{"formula": "oxygen interstitial in low-density a-InGaZnO₄ with a density of 5.24 g cm⁻³", "case": "at a site where it rests at charge 0 as a peroxide ion, with O bonded to Ga at 1.94 Å, Ga at 1.97 Å, and O bonded to Zn at 1.97 Å, In at 2.34 Å, Fermi level at the conduction band minimum, against ½O2", "xc": "DD-PBE0", "remark": "a learned potential made the glass; not checked against measurements, and a related check on crystals missed; a single hole may be bound too weakly; one site in one model; includes a lasting rearrangement of the glass", "defect formation energy E^f[X^q] for q = -1 [eV]": -0.36}
{"formula": "MoH2Cp adsorbed on Mo/Si-terminated tetragonal MoSi2(110)", "xc": "RPBE//rev-vdW-DF2", "remark": "the same calculation in rev-vdW-DF2 missed its lab check", "energy of formation from Mo(s), CH₄(g) and H₂(g) [eV]": 5.51}
{"formula": "CH3CH(CH2)CH3 adsorbed on Al/Sc-terminated Al3Sc(111) precovered with 13.8 Al per nm²", "case": "1.16 nm² cell", "xc": "RPBE//rev-vdW-DF2", "remark": "the same calculation in rev-vdW-DF2 missed its lab check on clean surfaces", "formation energy referenced to gas-phase CH₄ and H₂ [eV]": 3.34, "change in E_ads with respect to the pristine surface (positive = less strongly bound) [eV]": -0.04}
{"formula": "surface-bound SiHN(C(CH₃)(NCH(CH₃)₂))(CH(CH₃)₂) on the Co(0001) slab", "xc": "optB88-vdW//rev-vdW-DF2", "remark": "the same calculation in rev-vdW-DF2 missed its lab check", "ΔE_form (ref. CH₄(g), NH₃(g), SiH₄(g), H₂(g)) [eV]": 4.39}
{"formula": "star-C4 adsorbed on Al-terminated θ-CuAl2(001)", "case": "star-C4: three bare carbon atoms around a fourth", "xc": "optB88-vdW//rev-vdW-DF2", "remark": "the same calculation in rev-vdW-DF2 missed its lab check; the surface itself rearranges", "formation energy referenced to gas-phase CH₄ and H₂ [eV]": 8.16}
{"formula": "CC(CF₃)O adsorbate on Ru(0001)", "xc": "r2SCAN+rVV10//rev-vdW-DF2", "remark": "the same calculation in rev-vdW-DF2 missed its lab check", "ΔE_form (ref. CH₄(g), H₂O(g), HF(g), H₂(g)) [eV]": 4.94}
{"formula": "F_i defect in amorphous Ga-Zn oxide, cation ratio Ga:Zn = 1:5", "case": "fluoride site at q = -1, F–Zn bond lengths 1.98, 2.14 and 2.49 Å, EF at the CBM, referenced to ½F₂", "xc": "DD-PBE0", "remark": "a learned potential made the glass; not checked against measurements; one site in one model", "defect formation energy E^f[X^q] for q = -1 [eV]": -4.13}
{"formula": "EtCp adsorbed on Mo(110)", "xc": "rev-vdW-DF2", "remark": "this method missed its lab check", "formation energy referenced to gas-phase CH₄ and H₂ [eV]": 4.51}
{"formula": "Cl_i defect in amorphous In-Zn oxide, cation ratio In:Zn = 2:1", "case": "at a site where it rests at charge -1 as a chloride ion, with Cl bonded to Zn at 2.41 Å, Zn at 2.56 Å, In at 2.70 Å, In at 2.72 Å, In at 2.97 Å, Fermi level at the conduction band minimum, against ½Cl2", "xc": "r2SCAN", "remark": "a learned potential made the glass; not checked against measurements; one site in one model", "defect formation energy E^f[X^q] for q = -1 [eV]": -0.29}
{"formula": "F_i in a-In-Ga-Zn-O (In:Ga:Zn = 3:1:2)", "case": "site of a threefold-coordinated fluoride anion at charge -1, F bound to Ga at 2.22 Å and In at 2.28 and 2.44 Å, EF at the bottom of the conduction band, with respect to ½F₂", "xc": "r2SCAN", "remark": "a learned potential made the glass; not checked against measurements; one site in one model; includes a lasting rearrangement of the glass", "defect formation energy E^f[X^q] for q = -1 [eV]": -3.39}
{"formula": "Al(N(CH₃)₂)F/RuAl(100) (Al termination)", "xc": "rev-vdW-DF2", "remark": "this method missed its lab check", "formation energy relative to Al(s), CH₄(g), NH₃(g), HF(g) and H₂(g) [eV]": -1.22}
{"formula": "SiCl2CH3 adsorbed on Si-terminated PtSi(011) (axes b < a < c)", "xc": "r2SCAN+rVV10//rev-vdW-DF2", "remark": "the same calculation in rev-vdW-DF2 missed its lab check", "ΔE_form (ref. CH₄(g), SiH₄(g), HCl(g), H₂(g)) [eV]": -2.84}
{"formula": "Ir(CH₃NC(CH₃)NCH₂) on the Ir(111) surface", "xc": "optB88-vdW//rev-vdW-DF2", "remark": "the same calculation in rev-vdW-DF2 missed its lab check", "formation energy relative to Ir(s), CH₄(g), NH₃(g) and H₂(g) [eV]": 4.38}
{"formula": "amorphous gallium zinc oxide (1:2 Ga:Zn) with one O replaced by N", "case": "O site with original O–Zn bond lengths of 1.96, 1.97, 1.99 and 2.00 Å, EF at the CBM, referenced to ½N₂ and ½O₂", "xc": "HISS", "remark": "a learned potential made the glass; not checked against measurements, and a related check on crystals missed; a single hole may be bound too weakly; one site in one model", "defect formation energy E^f[X^q] for q = 0 [eV]": 4.85}
{"formula": "Ni(PF₃) on Al/Ni-terminated NiAl(110)", "xc": "rev-vdW-DF2", "remark": "this method missed its lab check", "formation energy relative to Ni(s), HF(g), PH₃(g) and H₂(g) [eV]": -1.84}
{"formula": "amorphous indium gallium oxide (2:1 In:Ga) with one O replaced by F", "case": "Fermi level at the conduction band edge, reference states ½F₂ and ½O₂, oxygen site with original nearest neighbors Ga (1.90 Å) and In (2.03, 2.18 Å)", "xc": "r2SCAN", "remark": "a learned potential made the glass; not checked against measurements; one site in one model; in a larger cell the conduction band may take its electrons; includes a lasting rearrangement of the glass", "defect formation energy E^f[X^q] for q = -1 [eV]": 0.54}
{"formula": "CHCHCHC adsorbed on C54-TiSi₂(111) with Si termination", "xc": "rev-vdW-DF2", "remark": "this method missed its lab check; the surface itself rearranges", "formation energy referenced to gas-phase CH₄ and H₂ [eV]": 4.61}
{"formula": "c-CH₂CH₂CH₂CH₂CH₂CH/Rh(111)", "xc": "r2SCAN+rVV10//rev-vdW-DF2", "remark": "the same calculation in rev-vdW-DF2 missed its lab check; the slab's lower magnetic state isn't used", "formation energy referenced to gas-phase CH₄ and H₂ [eV]": 3.97}
{"formula": "Cl on O's site in amorphous In-Ga-Zn oxide (In:Ga:Zn = 4:2:3)", "case": "at an O site originally bonded to In at 2.05 Å, In at 2.10 Å, In at 2.11 Å, Fermi level at the conduction band minimum, against ½Cl2 and ½O2", "xc": "DD-PBE0", "remark": "a learned potential made the glass; not checked against measurements; one site in one model", "defect formation energy E^f[X^q] for q = +1 [eV]": 2.12}
{"formula": "RhCl(CO) adsorbed on Al/Rh-terminated RhAl(110)", "xc": "rev-vdW-DF2", "remark": "this method missed its lab check", "formation energy relative to Rh(s), CH₄(g), H₂O(g), HCl(g) and H₂(g) [eV]": 0.15}
{"formula": "nitrogen substituting for oxygen in amorphous indium gallium zinc oxide (In:Ga:Zn = 1:4:1)", "case": "EF = EC, relative to ½N₂ and ½O₂, O site bonded in the pristine host to Ga at 1.85, 1.90 and 2.13 Å and Zn at 2.20 Å", "xc": "HSE06 (relaxed in HSE06)", "remark": "a learned potential made the glass; not checked against measurements, and a related check on crystals missed; one site in one model; includes a lasting rearrangement of the glass", "defect formation energy E^f[X^q] for q = +1 [eV]": 5.32}
{"formula": "Pt(CH₂CHCH₂) adsorbate on Pt(111)", "xc": "r2SCAN+rVV10//rev-vdW-DF2", "remark": "the same calculation in rev-vdW-DF2 missed its lab check", "energy of formation from Pt(s), CH₄(g) and H₂(g) [eV]": 2.55}
{"formula": "hydrogen interstitial near the heterointerface of an amorphous Al₂O₃ film on amorphous InGaZn₄O₇", "case": "site in a-Al₂O₃ at 1.5 Å from interface no. 2, bound to 1 O in the +1 state and to 2 In in the -1 state, Fermi energy at the a-InGaZn₄O₇ valence band edge, vs. H₂ molecules", "xc": "HSE06", "remark": "one site in one model; not checked against measurements", "E^f (q = +1) [eV]": -2.71}
{"formula": "O_i in a-In-Ga-Zn-O (In:Ga:Zn = 10:1:1)", "case": "at a site where it rests at charge 0 as a peroxide ion, with O bonded to In at 2.28 Å, In at 2.28 Å, and O bonded to Ga at 1.92 Å, In at 2.23 Å, In at 2.60 Å, Fermi level at the conduction band minimum, against ½O2", "xc": "HISS", "remark": "a learned potential made the glass; not checked against measurements, and a related check on crystals missed; one site in one model", "defect formation energy E^f[X^q] for q = 0 [eV]": 0.93}